amorphous In-Ga-Zn-O (In:Ga:Zn = 2:1:2), H atom (neighbours Zn at 1.57 Å (which has 3 O), Zn at 1.74 Å (3 O); nearest O at 2.23 and 2.72 Å) at an O vacancy with one H 3.2 Å away (charge -1; as H on metal; the missing O was bonded to 1 In, 1 Ga and 2 Zn; the metals nearest to the vacant site are Ga at 1.5 Å, In at 1.9 Å, Zn at 2.2 Å, In at 3.0 Å and In at 3.6 Å) | HSE06 on r2SCAN geometries (remark: such values missed their lab check, which had only other elements; a learned potential made the glass; metals trap two of the electrons, and in HSE06 such forms are almost never as stable as charge +1) | NQCC C_Q for ²H 0.067 MHz | quadrupolar asymmetry 0.60
non-crystalline In-Zn oxide of metal composition In:Zn = 2:1, H atom (neighbours In at 1.77 Å (which has 4 O), In at 2.26 Å (5 O); nearest O at 2.76 and 2.83 Å) at an O vacancy holding two H (charge +2; as one H on metal and a hydroxyl; the missing O was bonded to 4 In; nearest metals In at 2.1 Å, In at 2.3 Å, In at 2.3 Å, In at 2.7 Å and Zn at 3.7 Å) | LAK on r2SCAN geometries (remark: such values missed their lab check, which had only other elements; a learned potential made the glass) | NQCC C_Q for ²H 0.066 MHz | quadrupolar asymmetry 0.11
non-crystalline In-Ga oxide of metal composition In:Ga = 3:1, H atom (neighbours In at 1.84 Å (which has 4 O), In at 1.93 Å (5 O); nearest O at 2.56 and 2.65 Å; H at 2.06 Å) at an O vacancy holding two H (charge 0; as two H on metals; the missing O was bonded to 4 In; nearest metals In at 2.2 Å, In at 2.2 Å, In at 2.2 Å, In at 2.4 Å and In at 3.7 Å) | HSE06 on r2SCAN geometries (remark: such values missed their lab check, which had only other elements; a learned potential made the glass) | NQCC C_Q for ²H 0.069 MHz | quadrupolar asymmetry 0.15
non-crystalline In-Zn oxide of metal composition In:Zn = 5:1, H atom (neighbours In at 1.95 Å (which has 5 O), In at 1.98 Å (5 O), In at 2.18 Å (5 O); nearest O at 2.74 and 2.74 Å) at an O vacancy holding one H (charge +1; as H on metal; the missing O was bonded to 3 In; nearest metals In at 1.9 Å, In at 2.0 Å, In at 2.1 Å, In at 3.6 Å and In at 3.7 Å) | r²SCAN (remark: such values missed their lab check, which had only other elements; a learned potential made the glass) | NQCC C_Q for ²H 0.041 MHz | quadrupolar asymmetry 0.87
amorphous In-Ga-Zn-O (In:Ga:Zn = 2:1:3), H atom (neighbours Zn at 1.56 Å (which has 3 O); nearest O at 2.53 and 2.81 Å) at an O vacancy holding two H (charge 0; as two H on metals; the missing O was bonded to 3 In and 1 Zn; nearest metals In at 2.0 Å, In at 2.1 Å, Zn at 2.5 Å, In at 2.6 Å and Zn at 3.2 Å) | r²SCAN (remark: such values missed their lab check, which had only other elements; a learned potential made the glass) | NQCC C_Q for ²H 0.068 MHz | quadrupolar asymmetry 0.03
non-crystalline In-Zn oxide of metal composition In:Zn = 1:5, H atom (of a hydroxyl; nearest O at 1.026 and 1.50 Å; its O has Zn at 1.96 Å (which has 3 O), Zn at 2.02 Å (4 O), Zn at 2.04 Å (4 O)) at an O vacancy holding two H (charge +2; as one H on metal and a hydroxyl; the missing O was bonded to 4 Zn; nearest metals Zn at 1.7 Å, Zn at 2.0 Å, Zn at 2.2 Å, Zn at 2.6 Å and In at 3.1 Å) | r²SCAN (remark: such values missed their lab check, which had only other elements; a learned potential made the glass; includes a lasting rearrangement of the glass) | NQCC C_Q for ²H 0.139 MHz | quadrupolar asymmetry 0.09
InGaZnO4 quenched into the amorphous state at 3 K ps⁻¹, H atom (neighbours In at 1.78 Å (which has 5 O), In at 2.03 Å (4 O); nearest O at 2.54 and 2.55 Å) at an O vacancy with one H 3.6 Å away (charge -1; as H on metal; the missing O was bonded to 2 In and 1 Zn; the metals nearest to the vacant site are Zn at 1.4 Å, Ga at 1.5 Å, In at 2.4 Å, Zn at 2.9 Å and Zn at 3.5 Å) | HSE06 on r2SCAN geometries (remark: such values missed their lab check, which had only other elements; a learned potential made the glass; metals trap two of the electrons, and in HSE06 such forms are almost never as stable as charge +1) | NQCC C_Q for ²H 0.053 MHz | quadrupolar asymmetry 0.48
Ga2O3 with an amorphous structure, H atom (neighbours Ga at 1.67 Å (which has 4 O), Ga at 1.72 Å (4 O); nearest O at 2.45 and 2.56 Å) at an O vacancy holding one H (charge +1; as H on metal; the missing O was bonded to 3 Ga; nearest metals Ga at 1.7 Å, Ga at 2.1 Å, Ga at 2.3 Å, Ga at 3.3 Å and Ga at 3.3 Å) | LAK on r2SCAN geometries (remark: such values missed their lab check, which had only other elements; a learned potential made the glass) | NQCC C_Q for ²H 0.087 MHz | quadrupolar asymmetry 0.22
amorphous In-Ga-Zn-O (In:Ga:Zn = 3:1:1), H atom (neighbours In at 1.81 Å (which has 5 O), Zn at 1.82 Å (3 O); nearest O at 2.45 and 2.52 Å) at an O vacancy with one H 2.2 Å away (charge -1; as H on metal; the missing O was bonded to 2 In and 1 Zn; the metals nearest to the vacant site are In at 1.6 Å, Zn at 1.7 Å, In at 2.4 Å, Ga at 3.3 Å and In at 3.5 Å) | LAK on r2SCAN geometries (remark: such values missed their lab check, which had only other elements; a learned potential made the glass; it may ionize in a larger cell; metals trap two of the electrons, and in HSE06 such forms are almost never as stable as charge +1) | NQCC C_Q for ²H 0.043 MHz | quadrupolar asymmetry 0.64
non-crystalline Ga-Zn oxide of metal composition Ga:Zn = 2:1, H atom (of a hydroxyl; nearest O at 0.988 and 1.70 Å; its O has Ga at 1.90 Å (which has 3 O), Zn at 1.95 Å (4 O)) at interstitial H (charge -1; as a hydroxyl; nearest metals Ga at 2.3 Å, Zn at 2.5 Å, Ga at 2.7 Å, Zn at 2.8 Å and Ga at 2.9 Å) | LAK on r2SCAN geometries (remark: such values missed their lab check, which had only other elements; a learned potential made the glass; metals trap two of the electrons) | NQCC C_Q for ²H 0.217 MHz | quadrupolar asymmetry 0.09
amorphous In-Ga-Zn oxide (In:Ga:Zn = 2:3:1), H atom (neighbours Ga at 1.63 Å (which has 4 O); nearest O at 2.54 and 2.67 Å) at an O vacancy holding one H (charge +1; as H on metal; the missing O was bonded to 1 In and 2 Ga; nearest metals Ga at 1.6 Å, In at 2.5 Å, Ga at 2.8 Å, Ga at 2.8 Å and In at 3.2 Å) | LAK on r2SCAN geometries (remark: such values missed their lab check, which had only other elements; a learned potential made the glass; includes a lasting rearrangement of the glass) | NQCC C_Q for ²H 0.066 MHz | quadrupolar asymmetry 0.06
amorphous Ga-Zn oxide (Ga:Zn = 1:2), H atom (of a hydroxyl; nearest O at 0.996 and 1.68 Å; its O has Zn at 2.00 Å (which has 4 O), Zn at 2.06 Å (4 O), Ga at 2.12 Å (3 O)) at interstitial H (charge -1; as a hydroxyl; nearest metals Zn at 2.5 Å, Ga at 2.5 Å, Zn at 2.6 Å, Ga at 2.7 Å and Zn at 2.8 Å) | r²SCAN (remark: such values missed their lab check, which had only other elements; a learned potential made the glass; it may ionize in a larger cell; metals trap two of the electrons, and in HSE06 such forms are almost never as stable as charge +1) | NQCC C_Q for ²H 0.204 MHz | quadrupolar asymmetry 0.04
amorphous In-Ga-Zn-O (In:Ga:Zn = 5:1:3), H atom (neighbours Zn at 1.62 Å (which has 3 O), In at 2.00 Å (5 O), In at 2.44 Å (5 O); nearest O at 2.58 and 2.67 Å) at an O vacancy holding one H (charge +1; as H on metal; the missing O was bonded to 3 In and 1 Zn; nearest metals Zn at 1.9 Å, In at 2.1 Å, In at 2.2 Å, In at 2.8 Å and Zn at 3.0 Å) | HSE06 on r2SCAN geometries (remark: such values missed their lab check, which had only other elements; a learned potential made the glass) | NQCC C_Q for ²H 0.054 MHz | quadrupolar asymmetry 0.48
amorphous In-Ga-Zn-O (In:Ga:Zn = 3:2:1), H atom (neighbours In at 1.91 Å (which has 5 O), In at 2.01 Å (5 O), In at 2.43 Å (6 O); nearest O at 2.50 and 2.55 Å; H at 2.17 Å) at an O vacancy holding two H (charge 0; as two H on metals; the missing O was bonded to 2 In and 1 Ga; nearest metals Ga at 2.0 Å, In at 2.0 Å, In at 2.2 Å, Ga at 3.2 Å and Ga at 3.4 Å) | HSE06 on r2SCAN geometries (remark: such values missed their lab check, which had only other elements; a learned potential made the glass) | NQCC C_Q for ²H 0.048 MHz | quadrupolar asymmetry 0.28
amorphous In-Ga-Zn-O (In:Ga:Zn = 1:4:1), H atom (neighbours Ga at 1.55 Å (which has 3 O), Ga at 2.16 Å (5 O); nearest O at 2.58 and 2.63 Å) at an O vacancy holding one H (charge +1; as H on metal; the missing O was bonded to 1 In and 3 Ga; nearest metals Ga at 1.9 Å, Ga at 2.1 Å, Ga at 2.5 Å, In at 2.5 Å and Ga at 3.2 Å) | HSE06 on r2SCAN geometries (remark: such values missed their lab check, which had only other elements; a learned potential made the glass) | NQCC C_Q for ²H 0.089 MHz | quadrupolar asymmetry 0.06
non-crystalline In-Ga oxide of metal composition In:Ga = 2:1, H atom (neighbours Ga at 1.86 Å (which has 4 O), In at 1.89 Å (6 O); nearest O at 2.55 and 2.62 Å) at an O vacancy holding one H (charge -1; as H on metal; the missing O was bonded to 2 In and 1 Ga; nearest metals Ga at 1.9 Å, In at 2.1 Å, In at 2.3 Å, In at 3.2 Å and Ga at 3.3 Å) | r²SCAN (remark: such values missed their lab check, which had only other elements; a learned potential made the glass; metals trap two of the electrons, and in HSE06 such forms are almost never as stable as charge +1) | NQCC C_Q for ²H 0.058 MHz | quadrupolar asymmetry 0.21